DFT results

bare W(100), one impact of a neutral 8 eV He atom, incident along the normal, on a line that passes 1.86 Å from W at the top and 1.91 Å from W at the top, slab at 0 K; r²SCAN molecular dynamics (remark: not checked against measurements; one trajectory, not a mean); He kinetic energy after reflection 6.73 eV; final-to-initial energy ratio of scattered He 84.1 %; He reflection angle (from the surface normal) 12 degrees; scattering angle of reflected He relative to the incident direction 168 degrees